formula & symmetry & method & result \\
\hline
MgIr2Si & Fm-3m & r2SCAN & ρph(300 K) along the best-conducting direction (r2SCAN) 6.21 μΩ·cm; ratio of the largest to the smallest principal resistivity calculated with r2SCAN 1; r2SCAN electron-phonon resistivity at 77 K in the Ziman approximation 0.97 μΩ·cm; temperature coefficient of the phonon-limited resistivity at 300 K in r2SCAN 0.37 % per K; r2SCAN Drude scattering time τ at 300 K 48.1 fs; r2SCAN plasma frequency 4.05 eV \\
HfAg & P4/nmm, No. 129 & r2SCAN & ρph(300 K) along the best-conducting direction (r2SCAN) 15.07 μΩ·cm; ratio of the largest to the smallest principal resistivity calculated with r2SCAN 1.47; r2SCAN electron-phonon resistivity at 77 K in the Ziman approximation 3.23 μΩ·cm; temperature coefficient of the phonon-limited resistivity at 300 K in r2SCAN 0.35 % per K; r2SCAN Drude scattering time τ at 300 K 14.9 fs; r2SCAN plasma frequency 4.42 eV \\
ThPa3Co4Sn4 & I-42m & r2SCAN & ρph(300 K) along the best-conducting direction (r2SCAN) 189.08 μΩ·cm; ratio of the largest to the smallest principal resistivity calculated with r2SCAN 1; r2SCAN electron-phonon resistivity at 77 K in the Ziman approximation 41.28 μΩ·cm; temperature coefficient of the phonon-limited resistivity at 300 K in r2SCAN 0.342 % per K; r2SCAN Drude scattering time τ at 300 K 6.7 fs; r2SCAN plasma frequency 1.97 eV \\
LaCu4Ga & Cmmm, No. 65 & r2SCAN & ρph(300 K) along the best-conducting direction (r2SCAN) 16.81 μΩ·cm; ratio of the largest to the smallest principal resistivity calculated with r2SCAN 1.59; electron-phonon resistivity at 77 K in the Ziman approximation 3.64 μΩ·cm; temperature coefficient of the phonon-limited resistivity at 300 K in r2SCAN 0.351 % per K; r2SCAN Drude scattering time τ at 300 K 9.7 fs; r2SCAN plasma frequency 5.05 eV \\
LuThB4 & P6/mmm, No. 191 & r2SCAN & ρph(300 K) along the best-conducting direction (r2SCAN) 16.60 μΩ·cm; ratio of the largest to the smallest principal resistivity calculated with r2SCAN 1.06; r2SCAN electron-phonon resistivity at 77 K in the Ziman approximation 1.79 μΩ·cm; temperature coefficient of the phonon-limited resistivity at 300 K in r2SCAN 0.466 % per K; r2SCAN Drude scattering time τ at 300 K 18.0 fs; r2SCAN plasma frequency 4.00 eV \\
Zr6RuBi2 & P-62m, No. 189 & r2SCAN & ρph(300 K) along the best-conducting direction (r2SCAN) 82.49 μΩ·cm; ratio of the largest to the smallest principal resistivity calculated with r2SCAN 4.17; r2SCAN electron-phonon resistivity at 77 K in the Ziman approximation 35.64 μΩ·cm; temperature coefficient of the phonon-limited resistivity at 300 K in r2SCAN 0.34 % per K; r2SCAN Drude scattering time τ at 300 K 3.2 fs; r2SCAN plasma frequency 3.01 eV \\
CaPd5 & P6/mmm & r2SCAN & ρph(300 K) along the best-conducting direction (r2SCAN) 16.85 μΩ·cm \\
Lu2IrPd & Fm-3m, No. 225 & r2SCAN & ρph(300 K) along the best-conducting direction (r2SCAN) 5.75 μΩ·cm; ratio of the largest to the smallest principal resistivity calculated with r2SCAN 1; r2SCAN electron-phonon resistivity at 77 K in the Ziman approximation 1.18 μΩ·cm; temperature coefficient of the phonon-limited resistivity at 300 K in r2SCAN 0.34 % per K; Drude relaxation time at 300 K 24.3 fs; r2SCAN plasma frequency 5.92 eV \\
Ni2TiAl & Fm-3m & r2SCAN & ρph(300 K) along the best-conducting direction (r2SCAN) 41.94 μΩ·cm; ratio of the largest to the smallest principal resistivity calculated with r2SCAN 1; r2SCAN electron-phonon resistivity at 77 K in the Ziman approximation 7.60 μΩ·cm; phonon-limited TCR at 300 K 0.35 % per K; r2SCAN Drude scattering time τ at 300 K 6.2 fs; r2SCAN plasma frequency 4.35 eV \\
MgPt4AlSi & P4/mmm, No. 123 & r2SCAN & ρph(300 K) along the best-conducting direction (r2SCAN) 3.61 μΩ·cm; ratio of the largest to the smallest principal resistivity calculated with r2SCAN 1.56; r2SCAN electron-phonon resistivity at 77 K in the Ziman approximation 0.82 μΩ·cm; temperature coefficient of the phonon-limited resistivity at 300 K in r2SCAN 0.366 % per K; r2SCAN Drude scattering time τ at 300 K 22.8 fs; r2SCAN plasma frequency 6.73 eV \\
Sc2TcCu & P4/mmm, No. 123 & r2SCAN & ρph(300 K) along the best-conducting direction (r2SCAN) 10.86 μΩ·cm \\
CrB-type HfAl & - & r2SCAN & ρph(300 K) along the best-conducting direction (r2SCAN) 14.76 μΩ·cm; ratio of the largest to the smallest principal resistivity calculated with r2SCAN 2.79; electron-phonon resistivity at 77 K in the Ziman approximation 4.54 μΩ·cm; temperature coefficient of the phonon-limited resistivity at 300 K in r2SCAN 0.357 % per K; r2SCAN Drude scattering time τ at 300 K 8.5 fs; r2SCAN plasma frequency 4.82 eV \\
BaCo2Al9 & P6/mmm, No. 191 & r2SCAN & ρph(300 K) along the best-conducting direction (r2SCAN) 8.91 μΩ·cm; ratio of the largest to the smallest principal resistivity calculated with r2SCAN 2.36; r2SCAN electron-phonon resistivity at 77 K in the Ziman approximation 1.72 μΩ·cm; temperature coefficient of the phonon-limited resistivity at 300 K in r2SCAN 0.39 % per K; r2SCAN Drude scattering time τ at 300 K 34.0 fs; r2SCAN plasma frequency 3.15 eV \\
Zr2Zn & I4/mmm & r2SCAN & ρph(300 K) along the best-conducting direction (r2SCAN) 45.72 μΩ·cm; ratio of the largest to the smallest principal resistivity calculated with r2SCAN 1.6; r2SCAN electron-phonon resistivity at 77 K in the Ziman approximation 9.67 μΩ·cm; temperature coefficient of the phonon-limited resistivity at 300 K in r2SCAN 0.352 % per K; r2SCAN Drude scattering time τ at 300 K 5.6 fs; r2SCAN plasma frequency 4.07 eV \\
MgRh4Al3 & I4/mmm & r2SCAN & ρph(300 K) along the best-conducting direction (r2SCAN) 2.74 μΩ·cm \\
SrRh2Si2 & I4/mmm & r2SCAN & ρph(300 K) along the best-conducting direction (r2SCAN) 12.93 μΩ·cm; ratio of the largest to the smallest principal resistivity calculated with r2SCAN 1.46; r2SCAN electron-phonon resistivity at 77 K in the Ziman approximation 2.37 μΩ·cm; temperature coefficient of the phonon-limited resistivity at 300 K in r2SCAN 0.377 % per K; r2SCAN Drude scattering time τ at 300 K 16.4 fs; r2SCAN plasma frequency 4.27 eV \\
Sn4As3 & R-3m, No. 166 & r2SCAN & ρph(300 K) along the best-conducting direction (r2SCAN) 20.02 μΩ·cm; ratio of the largest to the smallest principal resistivity calculated with r2SCAN 2.05; r2SCAN electron-phonon resistivity at 77 K in the Ziman approximation 4.63 μΩ·cm; temperature coefficient of the phonon-limited resistivity at 300 K in r2SCAN 0.349 % per K; Drude relaxation time at 300 K 8.2 fs; r2SCAN plasma frequency 4.96 eV \\
Na2PtH2 & I4/mmm, No. 139 & r2SCAN & ρph(300 K) along the best-conducting direction (r2SCAN) 24.05 μΩ·cm; ratio of the largest to the smallest principal resistivity calculated with r2SCAN 17.35; r2SCAN electron-phonon resistivity at 77 K in the Ziman approximation 6.69 μΩ·cm; temperature coefficient of the phonon-limited resistivity at 300 K in r2SCAN 0.389 % per K; Drude relaxation time at 300 K 55.3 fs; r2SCAN plasma frequency 1.59 eV \\
LaGa2 & P6/mmm, No. 191 & r2SCAN & ρph(300 K) along the best-conducting direction (r2SCAN) 44.23 μΩ·cm; ratio of the largest to the smallest principal resistivity calculated with r2SCAN 2.09; electron-phonon resistivity at 77 K in the Ziman approximation 11.33 μΩ·cm; temperature coefficient of the phonon-limited resistivity at 300 K in r2SCAN 0.34 % per K; r2SCAN Drude scattering time τ at 300 K 6.2 fs; r2SCAN plasma frequency 3.84 eV \\
SrCaPd2H4 & P4mm, No. 99 & r2SCAN & ρph(300 K) along the best-conducting direction (r2SCAN) 6.95 μΩ·cm \\
RaPd2P2 & P4/mmm, No. 123 & r2SCAN & ρph(300 K) along the best-conducting direction (r2SCAN) 15.08 μΩ·cm; ratio of the largest to the smallest principal resistivity calculated with r2SCAN 3.63; r2SCAN electron-phonon resistivity at 77 K in the Ziman approximation 3.16 μΩ·cm; temperature coefficient of the phonon-limited resistivity at 300 K in r2SCAN 0.37 % per K; r2SCAN Drude scattering time τ at 300 K 13.2 fs; r2SCAN plasma frequency 4.32 eV \\
La4PSe3 & Pm-3m, No. 221 & r2SCAN & ρph(300 K) along the best-conducting direction (r2SCAN) 19.99 μΩ·cm; ratio of the largest to the smallest principal resistivity calculated with r2SCAN 1; r2SCAN electron-phonon resistivity at 77 K in the Ziman approximation 3.64 μΩ·cm; temperature coefficient of the phonon-limited resistivity at 300 K in r2SCAN 0.352 % per K; r2SCAN Drude scattering time τ at 300 K 11.2 fs; r2SCAN plasma frequency 4.68 eV \\
TiCu2P2 & P-3m1, No. 164 & r2SCAN & ρph(300 K) along the best-conducting direction (r2SCAN) 20.71 μΩ·cm; ratio of the largest to the smallest principal resistivity calculated with r2SCAN 1.9; r2SCAN electron-phonon resistivity at 77 K in the Ziman approximation 3.39 μΩ·cm; temperature coefficient of the phonon-limited resistivity at 300 K in r2SCAN 0.39 % per K; r2SCAN Drude scattering time τ at 300 K 26.4 fs; r2SCAN plasma frequency 2.47 eV \\
Li2RhSi & F-43m, No. 216 & r2SCAN & ρph(300 K) along the best-conducting direction (r2SCAN) 10.93 μΩ·cm; ratio of the largest to the smallest principal resistivity calculated with r2SCAN 1; r2SCAN electron-phonon resistivity at 77 K in the Ziman approximation 1.56 μΩ·cm; temperature coefficient of the phonon-limited resistivity at 300 K in r2SCAN 0.38 % per K; r2SCAN Drude scattering time τ at 300 K 8.6 fs; r2SCAN plasma frequency 7.22 eV \\